DFT results

Task: estimate the PET-OMat-S (machine-learned potential) result for the (0 1 0) surface of BiRhSr [P2_1/m, #11] (film 11.3 angstroms in thickness).
Answer: E_surf 0.75 J m⁻²